Computed values

We ran r2SCAN on substitutional Ca on the Y site (CaY) in yttrium monoaluminate (YAlO3) (#62) (1 in 8) (remark: doubtful: the moment doesn't fit the electron count, so bands are partly filled on this k-mesh) and found that its theoretical width of the largest electronic gap close to EF is 6.234 eV and its theoretical E_LUMO − E_HOMO is 0.000 eV.
We ran LDA on Y2PTe (#166) and found that its ΔEf is -1.67 eV per atom.
When a neutral missing Ni atom (VNi) in Ni2AuZn (#123) (32-atom cell, from the pure elements) is calculated with PET-OMat-S (machine-learned potential), the formation energy is 0.54 eV.
When the (10-10) face of Ru2RhAl3 (#164) (10.9 Å film) is calculated with HSE06, the density of states N(E) averaged over approximately EF ± 0.2 eV is 0.283 states/eV per atom.
We ran r²SCAN+D3(BJ) on the (010) face of BeCdSe2 (#26) (7.0 Å film) and found that its surface energy is 0.57 J/m².
We ran HSE06 on substitutional Fe on the Ni site (FeNi) (site 1 of 2) in Ni6CuGe (#187) (1 in 18) (remark: doubtful: the cells may be in different spin or electronic states, so their differences needn't come from the stated change) and found that its density of states N(E) averaged over approximately EF ± 0.4 eV is 0.281 states/eV per atom, its spin polarization near EF is -20.60 %, its net spin magnetic moment per cell is 15.68 μB and its maximum local spin moment is 3.407 μB.
We ran LDA+U on a sheet of NpOI (P4/nmm) (3 layers) and found that its total magnetic moment per atom is 1.33 μB per atom.
When the (100) surface of CeRh2Sn2 (P4/nmm) (4.4 Å film) is calculated with r2SCAN, the total magnetic moment per atom is 0.10 μB per atom.
We ran PBEsol on the (010) face of Ga3Al2NP4 (#8) (7.5 Å film) and found that its surface energy is 0.85 J/m².
We ran MACE-MPA-0 (machine-learned potential) on neutral Fe on the Be site (FeBe) (12-fold site) in Be12Fe (#139) (52-atom cell, Be-rich) and found that its formation energy is 0.98 eV.
We ran OFR2 on Sc2Mo2C3 (C2/m) (remark: doubtful: it includes the strain energy of another functional's geometry) and found that its ΔEf is -0.58 eV per atom.
We ran MACE-MPA-0 (machine-learned potential) on a neutral Br vacancy (23-fold site) in Sr7H12Br2 (P-6) (63-atom cell, from the pure elements) (remark: doubtful: a label or description may not fit the structure that was computed) and found that its formation energy is 4.03 eV.
When TaNb2Mo13 (#123) is calculated with r2SCAN, the Voigt–Reuss–Hill shear modulus is 119.7 GPa, the polycrystalline Young's modulus (Hill) is 310.8 GPa, the ΔH_mix relative to Nb3Mo13 (Pm-3m) and Ta3Mo13 (Pm-3m) is -0.176 meV per atom, the ν (Hill average) is 0.299, the speed of sound (longitudinal, polycrystalline) is 6.308 km/s and the shear sound speed (polycrystalline) is 3.380 km/s.
When the (100) face of CaYIr2Ga (#44) (10.1 Å film) is calculated with BEEF-vdW, the density of states N(E) averaged over approximately EF ± 0.2 eV is 0.482 states/eV per atom.
We ran HSE06 on the (100) face of Hg5S2Te3 (#119) (8.9 Å film) (remark: doubtful: the cells may differ in a second way, such as a distortion that only some of them made, so their differences needn't come from the stated change) and found that its E_vac − E_CBM is 4.39 eV.
When the (10-10) face of Au5Al (#189) (17.2 Å film) is calculated with PBEsol, the surface energy is 1.16 J/m².
We ran PET-OMAD-S (machine-learned potential) on Sc15Mo3N16F2 (#2) (close pair) and found that its pair interaction energy (negative = attractive) is 0.600 eV.
When the (001) surface of Ti3MoC3 (Cmcm) (6.4 Å film) is calculated with HSE12s, the density of states N(E) averaged over approximately EF ± 0.2 eV is 0.285 states/eV per atom.
When substitutional Si on the Ga site (SiGa) (next to 1 P and 3 Sb) in InGa4P2Sb3 (#8) (1 in 12) is calculated with HSE06, the density of states N(E) averaged over approximately EF ± 0.4 eV is 0.167 states/eV per atom.
We ran PBEsol on Pd substituting for Rh in La3Ir7Rh2 (C2/m) (1 in 6) and found that its density of states N(E) averaged over approximately EF ± 0.4 eV is 0.871 states/eV per atom.
We ran r2SCAN on Sn substituting for Al (site 6 of 7) in MoAl4 (Cm) (1 in 24) and found that its length of lattice vector a is 5.277 Å, its cell length b is 17.74 Å, its cell parameter along the c axis is 5.233 Å, its average bond length at the dopant site (12 nearest neighbors) is 2.946 Å and its relative change in volume per atom is 1.629 %.
We ran r2SCAN on a neutral missing Pd atom (VPd) (site 4 of 4) in YNb2Pd9 (#139) (24-atom cell) and found that its density of states N(E) averaged over approximately EF ± 0.4 eV is 0.456 states/eV per atom.
When substitutional In on the Tl site (InTl) in TlHgGaF6 (#149) (12.5% In) is calculated with HSE06, the length of lattice vector a is 5.748 Å, the cell parameter along the c axis is 5.833 Å, the average bond length at the dopant site (6 nearest neighbors) is 2.831 Å and the relative change in volume per atom is -0.247 %.
We ran r2SCAN on the (10-11) surface of MgFe6Ge4 (R-3m) (12.6 Å film) (remark: doubtful) and found that its E_vac − EF is 3.89 eV.